{"compound": "ordered Mg0.25Cd0.5Zn0.25O", "space_group": "Pm", "system": "arsenic replacing oxygen (next to 1 Cd, 1 Mg and 2 Zn), 6.25% As", "method": "mBJ", "calculated gap between filled and empty levels [eV]": 1.161}
{"compound": "ordered Cs0.5Li0.5Cl", "space_group": "P4/nmm", "method": "SevenNet-0 (machine-learned potential)", "energy of formation [eV/atom]": -1.96}
{"compound": "Heusler Ni2MnIn", "system": "(110) facet, 6.4 Å film", "method": "MACE-MPA-0 (machine-learned potential)", "surface energy [J/m2]": 1.26}
{"compound": "ordered Hf0.5Ti0.5O2", "space_group": "C2/m", "system": "(100) facet, 5.0 Å film", "method": "MACE-MPA-0 (machine-learned potential)", "surface energy [J/m2]": 1.08}